DFT results

[rev-vdW-DF2] the reaction Ru(CH2CHCH2)(cod)* → Ru(CH2CHCH2)* + cod* on Ru(0001), cod: 1,5-cyclooctadiene (remark: this method puts whole depositions too far uphill): reaction energy for separately adsorbed reactants and products = -0.27 eV
[optB88-vdW//rev-vdW-DF2] step in which adsorbed CH2CHCH and adsorbed O react to give adsorbed CHCHCH and adsorbed OH on Mo(110) (remark: not checked against measurements): reaction energy for separately adsorbed reactants and products = 0.74 eV
[optB88-vdW//r2SCAN+rVV10] amorphous SiO2 with 4.1 OH per nm², reaction O-[C4H12NSi]* + HfCp(OMe)3 → O-Hf(C5H5)(OMe)2* + [C4H12NSi]OMe (HfCp(OMe)3 = (cyclopentadienyl)trimethoxohafnium) at a full inhibitor layer of bis(dimethylamino)dimethylsilane (bound by SiMe2(NMe2)2 + H* → SiC4H12N* + C2H7N; 2.1 per nm²), less one molecule per cell,, 1.45 nm² cell (remark: not checked against measurements; one patch of a glass that a learned potential made; the reference layer relaxed to a lower form; the slab has a lower form): ΔE, separated reactants → adsorbed products = -0.33 eV, reaction energy from the separated reactants to the separated products = -0.04 eV